Calculated properties

Compound  System  Theory  Remark  Result
thermal atomic layer deposition of rhodium on the Rh(111) surface with Rh(Me-amd)(CO)2 followed by CH3CH2I and then H2  doses: 10 Pa for 2 s then 100 Pa for 10 s then 100 Pa for 10 s, with 5 s purges, Me-amd: N,N'-dimethylacetamidinate  a mean-field microkinetic model on optB88-vdW//rev-vdW-DF2 (worse than guessing on published processes)  this model missed its lab check; the model has no sink for the precursor's carbon, so any that stays limits growth; no growth of Rh; that may be false, as this functional puts deposition too far uphill  net Rh growth per cycle at 100 °C 0.00 atoms/nm²; net Rh growth per cycle at 200 °C 0.033 atoms/nm²
thermal ALD of RhSi on Si-terminated MnP-type RhSi(011) (axes b < a < c) from RhCp(CO)2, then SiCl4, then H2  doses: 10 Pa for 2 s then 100 Pa for 10 s then 100 Pa for 10 s, with 5 s purges  a mean-field microkinetic model on optB88-vdW//rev-vdW-DF2 (worse than guessing on published processes)  this model missed its lab check; the model has no sink for the precursor's carbon, so any that stays limits growth; no growth of RhSi; that may be false, as this functional puts deposition too far uphill; not yet steady  net Rh growth per cycle at 200 °C 0.00 atoms/nm²; net Si growth per cycle at 200 °C 0.00 atoms/nm²